Computed values

[DFT-r2SCAN] SrPdH6 in R-3m, -1.5% uniaxial strain along [0001]: low-frequency dielectric constant = 12.5